formula	symmetry	case	method	remark	E_surf [J/m2]
Sr4Au2N	I4/mmm	(100) surface, 12.6 Å film	BEEF-vdW	doubtful: it includes the strain energy of another functional's geometry	0.45
tetragonal Cr4 V1 W3	P4/mmm	(110) surface plane, 10.5 Å thin film	PBEsol	-	3.48
orthorhombic Bi2 Ca1 In2 Sn1	Pmc21	(110) surface plane, 8.6 Å thin film	N12	doubtful: it includes the strain energy of another functional's geometry	0.40
tetragonal Ag1 Bi1 S1 Te1	P4/nmm	(100) surface plane, 7.0 Å thin film	HSE06	doubtful: it includes the strain energy of another functional's geometry	0.30
tetragonal In4 Nb1 Rh5	P4/mmm	(101) surface plane, 11.9 Å thin film	WC	doubtful: it includes the strain energy of another functional's geometry	1.96
trigonal Br2 Cl1 Cs3	P-3m1	(10-10) surface plane, 13.0 Å thin film	PBEsol	-	0.26
HfCu2	P6/mmm	(11-20) surface, 12.7 Å film	optB88-vdW	doubtful: it includes the strain energy of another functional's geometry	2.08
NiAgCu2Al6	Cm	(010) surface, 8.2 Å film	PET-OMat-S (machine-learned potential)	-	1.08
rhombohedral Cd1 Pb3 Te4	R-3m	(11-20) surface plane, 4.5 Å thin film	r2SCAN	-	0.17
rhombohedral Ca1 Co1 Ga4 Ni2	R-3m	(11-20) surface plane, 8.0 Å thin film	MACE-MPA-0 (machine-learned potential)	-	1.08
rhombohedral Mo1 Ta2 W2	R-3m	(10-11) surface plane, 11.3 Å thin film	MACE-MPA-0 (machine-learned potential)	-	3.61
tetragonal Mo4 V3	I4/mmm	(100) surface plane, 6.1 Å thin film	HSE06	doubtful: it includes the strain energy of another functional's geometry	3.49
tetragonal Mo5 Nb4 Ti1	P4/mmm	(110) surface plane, 9.0 Å thin film	HSE06	doubtful: it includes the strain energy of another functional's geometry	2.68
orthorhombic Au5 Hf1	Cmmm	(010) surface plane, 6.0 Å thin film	PBEsol	-	1.14
monoclinic Hf1 Mo2 Nb6	C2/m	(001) surface plane, 9.3 Å thin film	HSE06	doubtful: it includes the strain energy of another functional's geometry	2.41
orthorhombic Cr2 Mn1 O8 Ta1	Cmmm	(100) surface plane, 9.5 Å thin film	r2SCAN	not the ground state	1.12